Computed values

| compound | space group | functional | energy of mixing from Ga4TeSe2S and In4TeSe2S in the P2/m structure [meV/atom] |
|---|---|---|---|
| In₅Ga₃Te₂Se₄S₂ | Pm | HSE06+D3 | 13.20 |